According to r2SCAN+rVV10, cobalt monosilicide (110) [P2<sub>1</sub>3] deposited on copper(110) [Fm-3m], fit 4 has a work of separation of 3.01 J/m², a shortest distance across of 2.15 Å and a contact potential of 0.559 eV.

According to r2SCAN+rVV10, gold(111) [Fm-3m] deposited on Hf<sub>2</sub>Ge(112) [I4/mcm] has a work of separation of 3.58 J/m², a shortest distance across of 2.58 Å and a contact potential of 1.97 eV.

According to r2SCAN+rVV10, Im-3m Ta(110) on Pnma SrHfO3(001) (remark: this method failed a lab check: work of separation) has a work of separation of 2.15 J/m².

At the r2SCAN+rVV10 level, dysprosium(10-10) [P6<sub>3</sub>/mmc] deposited on manganese arsenide (10-10) [P6<sub>3</sub>/mmc] shows a work of separation of 3.61 J/m², a shortest distance across of 2.86 Å and a contact potential of -1.48 eV.

According to r2SCAN+rVV10, InGaAs<sub>2</sub>(100) [P-4m2] [zincblende (110)] deposited on zirconium diselenide (0001) [P-3m1] has a work of separation of 0.249 J/m², a shortest distance across of 3.18 Å and an interface dipole of -0.357 eV.

At the r2SCAN+rVV10 level, lanthanum aluminate (110) [Pm-3m] deposited on CdZnTe<sub>2</sub>(100) [P-4m2] [zincblende (110)] shows a work of separation of 0.412 J/m², a shortest distance across of 2.24 Å and an interface dipole of -0.665 eV.

According to r2SCAN+rVV10, neodymium disulfide (100) [P2<sub>1</sub>/c] deposited on germanium telluride (100) [Fm-3m] has a work of separation of 0.932 J/m², a shortest distance across of 2.53 Å and an interface dipole of 0.241 eV.

According to r2SCAN+rVV10, Pa-3 PtP2(110) on Pmc21 AlInN2(100) [wurtzite (11-20)] has a work of separation of 1.97 J/m², a shortest distance across of 1.62 Å and an interface dipole of 0.920 eV.

According to r2SCAN+rVV10, aluminum(110) [Fm-3m] deposited on LaRh<sub>2</sub>(110) [Fd-3m], fit 2 has a work of separation of 3.99 J/m², a shortest distance across of 2.36 Å and a contact potential of 0.335 eV.

At the r2SCAN+rVV10 level, cesium zirconium chloride (100) [Fm-3m] deposited on bismuth vanadate (010) [C2/c] shows a work of separation of 0.229 J/m², a shortest distance across of 3.04 Å and an interface dipole of -0.927 eV.

According to r2SCAN+rVV10, NiMnSb(111) [F-43m] deposited on HfGeTe<sub>4</sub>(010) [Cmc2<sub>1</sub>] (remark: this method failed a lab check: work of separation) has a work of separation of 1.69 J/m².

According to r2SCAN+rVV10, Na<sub>2</sub>HgO<sub>2</sub>(001) [I4/mmm] deposited on magnesium sulfide (100) [Fm-3m], fit 2 has a work of separation of 0.339 J/m², a shortest distance across of 1.98 Å and an interface dipole of -1.16 eV.

According to r2SCAN+rVV10, P4132 Nb3Al2C(100) on Im-3m W(100) has a work of separation of 6.19 J/m², a shortest distance across of 2.08 Å and a contact potential of -0.457 eV.

At the r2SCAN+rVV10 level, Ba<sub>2</sub>NF(10-14) [R-3m] deposited on barium stannate (110) [Pm-3m], fit 2 shows a work of separation of 1.08 J/m², a shortest distance across of 1.41 Å and an interface dipole of -2.39 eV.

At the r2SCAN+rVV10 level, strontium molybdate (101) [I4<sub>1</sub>/a] deposited on indium monoselenide (0001) [P6<sub>3</sub>/mmc] shows a work of separation of 0.295 J/m², a shortest distance across of 3.08 Å and an interface dipole of -0.278 eV.

At the r2SCAN+rVV10 level, zirconium(0001) [P6<sub>3</sub>/mmc] deposited on zinc aluminum telluride (100) [I-4] (remark: this method failed a lab check: work of separation) shows a work of separation of 1.70 J/m².